First-principles data

We ran r²SCAN+rVV10 on perovskite BaTiO3 with 2 Ca for Ba and 2 Hf for Ti in 8 formula units (one quasi-random cell, stress-free, space group Cm) (remark: not checked against measurements) and found that its Ba effective coordination number is 11.8, its max. Ba displacement from ideal site is 0.13 Å, its mean distance between titanium and its coordinating neighbours is 1.928 Å, its shortest Ti–ligand distance is 1.812 Å, its Ti effective coordination number is 4.9 and its max. Ti displacement from ideal site is 0.24 Å.